Calculated properties

- a-Ti₀.₅₀Si₀.₅₀/Si interface model 14 with B_Si in plane 3 (site 4, 4 Si in the first shell): r²SCAN (VASP, unrelaxed, k points: 2) energy change on segregation from the bulk -0.62 eV, electron injection barrier shift 0.331 eV